| Formula | System | Method | Remark | Areal density of contacts from the film's Ga to the electrode's Hf [per nm²] | Shortest length of contacts from the film's Ga to the electrode's Hf [Å] | Mean length of contacts from the film's Ga to the electrode's Hf [Å] | Areal density of contacts from the film's Sc to the electrode's Hf [per nm²] | Shortest length of contacts from the film's Sc to the electrode's Hf [Å] | Mean length of contacts from the film's Sc to the electrode's Hf [Å] |
|---|---|---|---|---|---|---|---|---|---|
| short-circuited HfN(111)/Ga<sub>0.67</sub>Sc<sub>0.33</sub>N(0001)/HfN(111) capacitor with a wurtzite film and N-terminated electrodes | 8 cation monolayers, zigzag-chain minority-cation order, rs-HfN epitaxially strained to the film, abrupt interfaces, single-domain state, values for the interface that P points toward | r²SCAN+rVV10 | not checked against measurements; an electrode reconstructed | 21.1 | 3.47 | 3.48 | 10.6 | 3.59 | 3.59 |